First-principles data

Q: What does PBE+U give for CaNi$_{3}$Mn$_{4}$O$_{12}$ (Im$\bar{3}$)?
A: The heat of formation is -1.77 eV/atom.

Q: What does MACE-MPA-0 (machine-learned potential) give for RuIrNiSi$_{6}$ (Imm2)?
A: The heat of formation is -0.40 eV/atom.